| Formula | Space group | Functional | Remark | Formation energy referenced to the P-1 phases of Al2Si4O11 and Al2Sn4O11 [meV/atom] |
|---|---|---|---|---|
| Al2O11SiSn3 | P1 | SevenNet-0+D3(BJ) (machine-learned potential) | doubtful: the cell and its end members may not have kept one structure | 180.9 |
| Al2O11Si2Sn2 | P-1 | PBEsol+D3(BJ) | doubtful: it includes the strain energy of another functional's geometry | 134.7 |